compound  system  functional  remark  result
Si dangling bond (backed by two O and one Si) with added S near the interface of SiO2 on Si(001) (model 2)  0.9 angstroms inside the SiO₂ (amorphous) from interface 1  HSE06 hybrid DFT  one site in one model; the defect moves or rebonds away from this site; the site was built around H, so may be tight; a lower structure may be missing; the passivant also bonds to other atoms; includes a wider rearrangement of the stack; its rebonding leaves an atom further out short of a bond; not checked against measurements  Eb vs. free S atom (EF = EV of Si, positive if bound) 2.09 eV
defect complex of an oxygen vacancy and an added sulfur atom near the a-HfO₂/a-InGaZnO₄ heterointerface  5.7 angstroms inside the HfO₂ (amorphous) from interface 1  HSE06 hybrid DFT  one site in one model; a lower structure may be missing; the passivant doesn't stay bonded at the defect; includes a wider rearrangement of the stack; an unsure charge correction; not checked against measurements  sulfur binding energy (positive when bound, relative to the free atom) for EF at the top of the valence band of amorphous InGaZnO₄ 14.39 eV; binding energy of S relative to a free S atom (positive if bound), Fermi level at midgap of amorphous InGaZnO₄ 9.14 eV; energy released on binding a free S atom, with the Fermi level at the conduction-band minimum of amorphous InGaZnO₄ 3.89 eV
defect complex of an oxygen vacancy and an added sulfur atom near the a-SiO₂/a-InGaZnO₄ heterointerface  0.7 angstroms inside the InGaZnO₄ (amorphous) from interface 2  r2SCAN meta-GGA  one site in one model; a lower structure may be missing; not checked against measurements  binding energy Eb referenced to an isolated S atom, positive for a bound state, with the defect charge unchanged at +2 2.16 eV; sulfur binding energy (positive when bound, relative to the free atom) for EF at the top of the valence band of amorphous InGaZnO₄ 2.16 eV; binding energy of S relative to a free S atom (positive if bound), Fermi level at midgap of amorphous InGaZnO₄ 2.16 eV; energy released on binding a free S atom, with the Fermi level at the conduction-band minimum of amorphous InGaZnO₄ 3.27 eV
near-interface Si dangling bond (back bonds to two Si, one O) with S added, HfO₂/SiO₂ on Si(001)  depth 0.6 Å in the Si, upper (001) face against SiO₂, interface 1  HSE06 hybrid DFT  one site in one model; the site was built around H, so may be tight; a lower structure may be missing; the passivant also bonds to other atoms; its rebonding leaves an atom further out short of a bond; not checked against measurements  binding energy Eb referenced to an isolated S atom, positive for a bound state, with the defect charge unchanged at 0 3.42 eV; Eb vs. free S atom (EF = EV of Si, positive if bound) 3.02 eV
defect complex of an oxygen vacancy and an added sulfur atom near the a-HfO₂/a-In₂O₃ heterointerface  5.4 angstroms inside the HfO₂ (amorphous) from interface 1  HSE06 hybrid DFT  one site in one model; not checked against measurements  binding energy Eb referenced to an isolated S atom, positive for a bound state, with the defect charge unchanged at +1 3.56 eV; binding energy Eb referenced to an isolated S atom, positive for a bound state, with the defect charge unchanged at 0 5.43 eV